First-principles data

Q: What does hybrid DFT (HSE06) give for MnSn intermetallic (space group P6/mmm)?
A: The calculated E_gap is 0.00 eV.